sodium nickel selenide (Na2Ni3Se4) in Immm, #71 / DFT (r2SCAN) / E_form: -0.57 eV per atom
Ca3VN3 in Cmcm / r2SCAN+rVV10 / E_form: -1.31 eV per atom